DFT results

r²SCAN+SOC run on Cu7Zn [Fm-3m], Au_Zn, 1 in 4 finished: density of states within about 0.4 eV of the Fermi level = 0.279 states/eV per atom
OFR2 run on W2V4O11N [Cm] finished: density of states within about 0.4 eV of the Fermi level = 0.413 states/eV per atom, spin polarisation near the Fermi level = 95.70 %, largest spin moment on one atom = 1.667 μB
PBEsol run on CdCu11As4S12Se4 [Cm] finished: density of states within about 0.4 eV of the Fermi level = 0.319 states/eV per atom
LDA run on NbMo3Al2C2 [P3m1], neutral Al_Mo (site 3 of 3), 32-atom cell finished: density of states within about 0.4 eV of the Fermi level = 0.535 states/eV per atom
PBEsol run on L12 Ni3Sn [Pm-3m], Cu_Ni, 1 in 24 finished: density of states within about 0.4 eV of the Fermi level = 0.679 states/eV per atom
r2SCAN run on Nb5B2P [I4/mcm], Se_P, 25% Se finished: density of states within about 0.4 eV of the Fermi level = 0.286 states/eV per atom
HSE06 run on WPtAl [I-4m2], neutral V_W (next to 6 Al, 4 Pt and 2 W), 24-atom cell finished: density of states within about 0.4 eV of the Fermi level = 0.397 states/eV per atom
rev-vdW-DF2 run on Cu13Zn3 [P-6m2], Ga substituting for Zn (site 1 of 2), 1 in 9 finished: density of states within about 0.4 eV of the Fermi level = 0.281 states/eV per atom
LDA run on VSnS4 [P2/c], neutral S-on-Sn antisite, 24-atom cell finished: density of states within about 0.4 eV of the Fermi level = 0.524 states/eV per atom, spin polarisation near the Fermi level = 22.53 %, net spin moment of the cell = 2.31 μB, largest spin moment on one atom = 1.089 μB
r²SCAN+SOC run on AgTaS3 [Cmcm], Pt substituting for Ag, 1 in 6 finished: density of states within about 0.4 eV of the Fermi level = 0.173 states/eV per atom
r2SCAN run on In3Ga3P2Sb4 [Cm], Al substituting for In (site 3 of 3), 1 in 9 finished: density of states within about 0.4 eV of the Fermi level = 0.076 states/eV per atom
rev-vdW-DF2 run on NbW3S7Se [P3m1], Bi_Se, 1 in 4 finished: density of states within about 0.4 eV of the Fermi level = 0.157 states/eV per atom
r2SCAN run on Hf3Zr5N8 [R-3m], F substituting for N (next to 3 Hf and 3 Zr), 1 in 16 finished: density of states within about 0.4 eV of the Fermi level = 0.314 states/eV per atom
LDA run on Cr12GaSn2 [I4/m] finished: density of states within about 0.4 eV of the Fermi level = 0.730 states/eV per atom
r²SCAN+SOC run on beta-MoB2, S_B (site 2 of 2), 1 in 16 finished: density of states within about 0.4 eV of the Fermi level = 0.276 states/eV per atom
HSE06 run on SrAgIn2 [Cmcm], neutral V_Sr, 32-atom cell finished: density of states within about 0.4 eV of the Fermi level = 0.348 states/eV per atom
SG4 run on CaMn4Al8 [I4/mmm] (remark: not the ground state; doubtful) finished: density of states within about 0.4 eV of the Fermi level = 0.749 states/eV per atom
PBEsol run on PtAgBi2O6 [R3], N_O (4-fold site), 1 in 18 (remark: doubtful: the average over energy may be far from the value at the Fermi level itself, and can even change the other way) finished: density of states within about 0.4 eV of the Fermi level = 0.288 states/eV per atom
LDA run on Zr6RuInSi [P-6] finished: density of states within about 0.4 eV of the Fermi level = 1.026 states/eV per atom
optB86b-vdW run on Ba4ZnAl [P4/mmm], neutral Ba_i, 24-atom cell finished: density of states within about 0.4 eV of the Fermi level = 1.075 states/eV per atom
HSE06 run on PtIn5(1 0 0) surface [P21/m], 4.2 Å film finished: density of states within about 0.4 eV of the Fermi level = 0.522 states/eV per atom
r²SCAN-L run on SrCu2Al3 [Cmcm], Sn_Al (7-fold site), 1 in 12 finished: density of states within about 0.4 eV of the Fermi level = 0.226 states/eV per atom
PBEsol run on ZrNi6Si4 [P-6m2] (remark: doubtful: the average over energy may be far from the value at the Fermi level itself, and can even change the other way) finished: density of states within about 0.4 eV of the Fermi level = 0.499 states/eV per atom
r2SCAN run on Mn3Fe4 [R3m], Cr_Fe (site 3 of 4), 25% Cr (remark: not the ground state; doubtful: the cells may be in different spin or electronic states, so their differences needn't come from the stated change) finished: density of states within about 0.4 eV of the Fermi level = 0.800 states/eV per atom, spin polarisation near the Fermi level = -42.26 %, net spin moment of the cell = 9.336 μB, largest spin moment on one atom = 3.422 μB
HISS run on TaSi2 [P3112], vanadium at the Si position, 1 in 18 finished: density of states within about 0.4 eV of the Fermi level = 0.249 states/eV per atom
HSE06 run on Ti5Ga2Sn [Fmmm], neutral V_Sn, 32-atom cell finished: density of states within about 0.4 eV of the Fermi level = 0.680 states/eV per atom
HSE06 run on VNiP [P-62m], neutral vanadium-on-P antisite defect (9-fold site), 27-atom cell finished: density of states within about 0.4 eV of the Fermi level = 0.493 states/eV per atom
r2SCAN run on MnV2B4 [Imm2] finished: density of states within about 0.4 eV of the Fermi level = 0.356 states/eV per atom, spin polarisation near the Fermi level = 5.66 %, largest spin moment on one atom = 2.488 μB, energy of mixing from Mn3B4 and V3B4 in the Immm structure = -10.47 meV/atom
HSE06 run on Ca2Co4Ge3P [P4mm] finished: density of states within about 0.4 eV of the Fermi level = 0.276 states/eV per atom, spin polarisation near the Fermi level = 8.03 %, largest spin moment on one atom = 1.275 μB
r2SCAN run on BaAgSi [Immm], neutral Si_Ag, 24-atom cell finished: density of states within about 0.4 eV of the Fermi level = 0.550 states/eV per atom
PBEsol run on Rh6Al6SiGe2 [R-3] finished: density of states within about 0.4 eV of the Fermi level = 0.401 states/eV per atom, shear modulus (Hill average) = 75.31 GPa, Young's modulus (Hill average) = 197.4 GPa, highest zone-centre vibration of the computed cell = 363.7 cm⁻¹, energy of mixing from Rh2Al2Si and Rh2Al2Ge in the P-3m1 structure = 0.690 meV/atom, Poisson's ratio (Hill average) = 0.310
HISS run on TaNbPd12Zn2 [I4/mmm] finished: density of states within about 0.4 eV of the Fermi level = 0.194 states/eV per atom, energy of mixing from TaPd6Zn and NbPd6Zn in the P4/mmm structure = -0.050 meV/atom